Calculated properties

We ran ωB97M-V//ωB97X-D3(BJ) on gaseous N2F2 (name: difluorodiazene) and found that its fluorine 2p content of the orbital containing the added electron in the fragmented negative ion is 87 %, its nitrogen 2p content of the orbital containing the added electron in the fragmented negative ion is 10 % and its excess-electron orbital RMS radius, dissociated anion is 2.4 Å.
When gaseous CH2FCF2 (name: 1,1,2-trifluoroethyl radical) is calculated with ωB97M-V//ωB97X-D3(BJ), the fluorine 2p content of the orbital containing the added electron in the fragmented negative ion is 83 %, the carbon 2p content of the orbital containing the added electron in the fragmented negative ion is 12 % and the excess-electron orbital RMS radius, dissociated anion is 1.3 Å.
When gaseous NHF2 (name: difluoroamine) is calculated with ωB97M-V//ωB97X-D3(BJ), the fluorine 2p content of the orbital containing the added electron in the fragmented negative ion is 58 %, the nitrogen 2p content of the orbital containing the added electron in the fragmented negative ion is 40 % and the excess-electron orbital RMS radius, dissociated anion is 1.6 Å.
When gaseous NH2F (name: fluoroamine) is calculated with ωB97M-V//ωB97X-D3(BJ), the fluorine 2p content of the orbital containing the added electron in the fragmented negative ion is 68 %, the nitrogen 2p content of the orbital containing the added electron in the fragmented negative ion is 31 % and the excess-electron orbital RMS radius, dissociated anion is 1.6 Å.
We ran ωB97M-V//ωB97X-D3(BJ) on gaseous NHF (name: fluorohydridonitrogen) and found that its fluorine 2p content of the orbital containing the added electron in the fragmented negative ion is 65 %, its nitrogen 2p content of the orbital containing the added electron in the fragmented negative ion is 33 % and its excess-electron orbital RMS radius, dissociated anion is 1.6 Å.